Simulation summary

| formula | space group | theory | θ_D from the mean sound velocity [K] |
|---|---|---|---|
| W₂IrRu | #123 | HSE06 | 416.2 |
| SnInSeS | R3m | PBEsol | 158.9 |
| NaAlSe₂ | #160 | PBEsol | 304.3 |
| ZnCdSn₃O₈ | #8 | MACE-MPA-0 (machine-learned potential) | 310.6 |
| YNiP₂ | #119 | PBEsol | 522.1 |
| Ag₂CdSnBr₆ | #146 | PBEsol | 125.9 |
| Mg3Zn2HgS6 | P3m1 | PBEsol | 276.9 |
| BaCaS₂O₈ | #148 | PBEsol | 368.9 |